DFT results

r2SCAN+rVV10//rev-vdW-DF2 run on SiH3SiHSiH3 adsorbate on RuSi(110) in the CsCl structure, terminated by both Ru and Si, carrying 7.2 preadsorbed Cl per nm², slab area 0.97 × 10⁻¹⁴ cm² per cell (remark: the same calculation in rev-vdW-DF2 missed its lab check on clean surfaces; the surface itself rearranges; the layer rearranges into a higher form than its reference, and a lower one may exist; an adsorbate has partly split; an adsorbed state may be short-lived) finished: formation energy referenced to gas-phase SiH4 and H2 = -1.70 eV
rev-vdW-DF2 run on Ni(CH3CH(CH2)CH3)(tmeda)Cl adsorbed on Al-terminated Ni2Al3(10-11), tmeda: tetramethylethylenediamine (remark: this method missed its lab check; some starts fell apart, so it may be short-lived) finished: formation energy w.r.t. Ni(s) + CH4(g) + NH3(g) + HCl(g) + H2(g) = 6.82 eV
HSE06 run on interstitial hydrogen close to the interface of o-HfO2(100) with amorphous SiO2, 6.1 Å into the orthorhombic HfO2 from interface 2, bonded to 1 O at charge +1, bonded to 2 Hf at charge -1, Fermi level at the VBM of orthorhombic HfO2, against H2 molecules (remark: one site in one model; not checked against measurements) finished: defect formation energy in charge state -1 = 5.18 eV
r2SCAN+rVV10//rev-vdW-DF2 run on PCH3 on η2-CuAl(001) with mixed Al/Cu termination (cell axes ordered b < c < a) (remark: the same calculation in rev-vdW-DF2 missed its lab check) finished: ΔEf (vs. CH4(g), PH3(g), H2(g)) = -0.68 eV